DFT results

Q: What does r2SCAN give for a vanadium-on-carbon substitution in 3C-SiC in F-43m (q = +1, 2 unpaired spins, V relaxed into an interstitial-vacancy-like geometry)?
A: The off-center displacement of V is 1.31 Å.